Computed values

r2SCAN0 gives delafossite CuLaO₂ ((112̄0)-plane biaxial strain: -1.5%) a calculated band gap of 4.70 eV.

hybrid DFT (HSE06) gives monoclinic silicon diselenide in #14 (-1% [010] uniaxial strain) a calculated band gap of 3.21 eV. Experimentally, unstrained SiSe2 (phase not stated) has a band gap of 2.4 eV.

DFT-LDA gives monoclinic As₃Hf₈Ni₄P in #8 a calculated band gap of 0.00 eV.

r2SCANh predicts that monoclinic Cl₂HgSSb₂Se in #8 has a calculated band gap of 1.34 eV.